{"formula": "orthorhombic SrCaHf₂O₆ (strontium calcium hafnium oxide)", "sg": "#26", "xc": "r2SCAN+rVV10", "magnetic moment [μB/atom]": 0.0}